compound; case; method; mean travel of the anions relative to the cations [Å]; effective charge of an anion over its travel [e]
barium-doped ZrO2 in the polar Pca2_1 phase, Ba on 6.25% of cation sites with compensating V_O on 3.12% of O sites; (111) film, 0% biaxial strain, Zr30Ba2O62 SQS cell, homogeneous polarization switching via Pbcm with O crossing the cation planes; r²SCAN+rVV10; 0.654; -2.03
Mg and Sn co-doped wurtzite AlN (16.7% and 16.7% of cation sites, respectively); zero stress, single Al32Mg8Sn8N48 SQS, homogeneous polarization switching via the nonpolar h-BN-like phase; r²SCAN+rVV10; 1.212; -2.98